We ran r2SCAN+rVV10 on one H2O molecule in glassy SiO2 (lowest-energy site in one cell, centered 2.69 Å from the nearest atom of the pristine glass, shortest contact H–O 2.06 Å) (remark: not checked against measurements; a learned potential made the glass) and found that its ΔE_sol (free gas → dissolved state, negative if exothermic) is -0.49 eV and its zero-point correction to the dissolution energy is 0.07 eV.
When nitrogen incorporated in place of oxygen in an amorphous oxide of In, Ga and Zn in the atomic ratio 2:2:1 is calculated with r2SCAN (remark: a learned potential made the glass; not checked against measurements, and a related check on crystals missed), the site-to-site standard deviation of the +1/-1 thermodynamic transition level is 0.19 eV and the standard deviation over sites of the (+1/-1) transition level above the valence band maximum is 0.21 eV.